Within r2SCAN + T-matrix and Boltzmann transport, V_C in 4H-silicon carbide (space group #186) (4H polytype, quasi-cubic (k) C site, charge +2, no free-carrier scattering, 1e20 defects/cm³) (remark: this method missed its lab check on dopants that give free carriers; the defect's scattering is probably a little low; a lower structure may have been missed; this charge state may not be the stable one) is found to have a mean phonon-defect scattering rate (2 THz) of 0.42 ns⁻¹, a mean phonon-defect scattering rate (3 THz) of 2.8 ns⁻¹, a mean phonon-defect scattering rate (4 THz) of 18 ns⁻¹, a mean phonon-defect scattering rate (6 THz) of 270 ns⁻¹, a mean phonon-defect scattering rate (8 THz) of 110 ns⁻¹ and a mean phonon-defect scattering rate (12 THz) of 110 ns⁻¹.